Computed values

PbSn (Pmma, no. 51) by PET-OMAD-S (machine-learned potential) → average volume per atom 38.0 Å³ per atom
Sn2TiS3Se3 (P3m1, no. 156) by r²SCAN+D3(BJ)-ATM → average volume per atom 23.6 Å³ per atom
Zr2Ti2PbGa (I4mm, no. 107) by r2SCAN → average volume per atom 20.3 Å³ per atom
RbO2Cl (Cmcm, no. 63), -1% (001) biaxial strain by r²SCAN+D4 → average volume per atom 19.4 Å³ per atom